Calculated properties

compound	space group	case	method	remark	isotropic ¹¹⁹Sn hyperfine coupling a [MHz]	axial ¹¹⁹Sn hyperfine coupling b (A∥ = a + 2b) [MHz]
tetragonal rutile SnO2	-	(Nb_Sn–In_Sn) defect complex, charge +1, spin 1/2, about Cs symmetry, nucleus: Sn with 6 O at 2.05 to 2.08 Å, 4.77 Å from the atom with the most spin, mean of 2 alike	PBEsol on HSE06 geometries	the isotropic part lacks core polarization	25.7	-0.18
diamond cubic Si	-	(Ni_i–Sn_Si) defect complex, charge +1, spin 1/2, about Cs symmetry, nucleus: Sn with 4 Si at 2.51 to 2.66 Å and 1 Ni at 2.52 Å, part of the defect, 2.52 Å from the atom with the most spin	HSE	sensitive to the k-mesh; the isotropic part lacks core polarization	-51.4	-122
C	Fd-3m, #227	(Sn_C–B_C) defect complex, charge 0, spin 1/2, about C3v symmetry, nucleus: Sn with 6 C at 1.89 to 2.56 Å and 1 B at 1.94 Å, part of the defect, 1.94 Å from the atom with the most spin	HSE	the isotropic part lacks core polarization	-1465	-437
monoclinic HfO2	P21/c, #14	(Sn_Hf–Ca_Hf) defect complex, charge -1, spin 1/2, about C1 symmetry, nucleus: Sn with 6 O at 2.00 to 2.13 Å, part of the defect, 2.0 Å from the atom with the most spin	r2SCAN on HSE06 geometries	this charge is never the stable one; the isotropic part lacks core polarization	123	5.23
bixbyite In2O3	-	(Sn_In–C_O) defect complex, charge 0, spin 1/2, on the In site with 6 O at a mean 2.18 Å, about C1 symmetry, nucleus: Sn with 5 O at 2.09 to 2.16 Å and 1 C at 2.12 Å, part of the defect, 2.12 Å from the atom with the most spin	PBEsol on HSE06 geometries	the isotropic part lacks core polarization	493	4.91
zinc-blende GaAs	F-43m	As on Ga's site next to Sn on Ga's site, charge 0, spin 1/2, about Cs symmetry, nucleus: Sn with 4 As at 2.57 to 2.61 Å, part of the defect, 4.87 Å from the atom with the most spin	r2SCAN on HSE06 geometries	rough, as it's sensitive to the k-mesh; the isotropic part lacks core polarization	2.32	-3.30